DFT results

1. monoclinic (P21/c) HfO2 with Tm on 12.5% of the cation sites and compensating vacancies on 3.12% of the O sites, stress-free, one quasi-random Hf28Tm4O62 cell: r2SCAN meta-GGA (remark: not checked against measurements) average high-frequency dielectric constant ε∞ 4.43
2. HfO2 (P21/c), baddeleyite structure, axes a < b < c, β = 100°, in compression along [001], other stresses relaxed: DFT (PBEsol) (remark: the structure may change to another form before the highest stress) true compressive stress at 16% compression 25.3 GPa, true compressive stress at 18% compression 35.4 GPa
3. Ir(100) with one Ir atom 3.8 Å below the surface replaced by Ga: r²SCAN+rVV10 on rescaled rev-vdW-DF2 geometries (remark: the same calculation in rev-vdW-DF2 missed its lab check on pure metals; the real surface reconstructs, unlike this one) substitution energy E_sub with GaH3 gas minus 3/2 H2 as the Ga reservoir and solid Ir as the Ir reservoir -1.93 eV
4. diamond cubic Si (Fd-3m), Se on Si's site next to a vacancy of Si, charge 0, spin 1, about C3v symmetry, nucleus: Si with 4 Si at 2.36 to 2.37 Å, 3.99 Å from the atom with the most spin, mean of 6 alike: DD-PBE0 on HSE06 geometries (remark: the ground state is unsure; the isotropic part lacks core polarization) Si-29 contact hyperfine constant -11.3 MHz, ²⁹Si dipolar hyperfine coupling T (A∥ = a_iso + 2T) -1.99 MHz